First-principles data

HSE06 hybrid DFT gives a titanium substitutional on tantalum in GaCuTa₄ [P4/mcc, no. 124] (on 1 of 16 sublattice sites) an energy of substitution of -0.07 eV.
r2SCAN meta-GGA predicts that the (10-10) surface of Co [P6/mmm] (11.2 Å film) has an electronic DOS in a window of about ±0.2 eV centered on the Fermi energy of 0.845 states/eV per atom, an electron spin polarization in an energy window around E_F of -70.45 % and a largest local magnetic moment (spin contribution) of 1.926 μ_B.
DFT (PBEsol) gives a bismuth substitutional on arsenic in AlAs (on 1 of 27 sublattice sites) an energy of substitution of 1.54 eV.
HSE06 hybrid DFT predicts that In substituting for Cd in Rb2SrCdAs2 [P-4m2] (1 in 4) has a calculated width of the largest electronic gap close to E_F of 0.837 eV and a calculated electronic gap between occupied and empty levels of 0.000 eV.